Calculated properties

Calculations on a free-standing (110) film of 10 cation layers cut from zinc blende (F-43m) ZnO (indexed on a 4.5 × 4.5 × 4.5 Å cell, 2×2 cell, with 6 H2O taken up on each face per 58 Å² cell) with r²SCAN+rVV10 (remark: this method missed its lab check) yield a surface energy σ (mean of both faces, relative to the crystal and free H2O at 0 K) of -0.70 J m⁻² and a ΔE_ads per H2O vs. the bare slab (exothermic if negative) of -1.242 eV.
Calculations on a free-standing (100) film of 6 cation layers cut from antipolar orthorhombic (Pbca) HfO2 (indexed on a 10.0 × 5.2 × 5.0 Å cell, with 2 NH3 taken up on each face per 26 Å² cell) with LDA on r²SCAN+rVV10 geometries (remark: not checked against measurements) yield a surface energy σ (mean of both faces, relative to the crystal and free NH3 at 0 K) of 0.07 J m⁻² and an energy with respect to the bulk monoclinic (P21/c) phase and isolated NH3 at 0 K of 47.3 meV per cation.
With r²SCAN on r²SCAN+rVV10 geometries, we obtain for a free-standing (010) slab of nonpolar orthorhombic (Pbcn) ZrO2 with 6 cation layers (indexed with a = 5.0 Å, b = 5.6 Å, c = 5.2 Å, no adsorbates) (remark: not checked against measurements; the Pbcn crystal isn't quite a minimum; it may have no barrier to the lower form; only metastable) a surface energy σ (mean of both faces) of 2.59 J m⁻² and a relative energy ΔE referenced to monoclinic P21/c bulk of 829.1 meV per cation.